At the r2SCAN level, an As dangling bond (backed by one Al, one Ga and one In) with added O near the interface of Al2O3 on As-terminated In0.5Ga0.5As(001) (0.8 Å into the In0.5Ga0.5As from interface 2, the lower As-terminated (001) face of In0.5Ga0.5As against Al2O3) (remark: one site in one model; the site was built around H, so may be tight; a lower structure may be missing; the passivant also bonds to other atoms; not checked against measurements) shows a binding energy (positive if bound) relative to a free O atom (charge -1 before and after) of 6.13 eV and a binding energy (positive if bound) relative to a free O atom (Fermi level at the CBM of In0.5Ga0.5As) of 6.13 eV.